Computed values

With r2SCAN meta-GGA, we obtain for Cu3Zn2Al8 (space group Cmmm) a density of electronic states at ε_F of 0.27 per eV per atom.
With r2SCAN meta-GGA, we obtain for Y4AlN3 (space group P63/mmc) a density of electronic states at ε_F of 0.25 per eV per atom.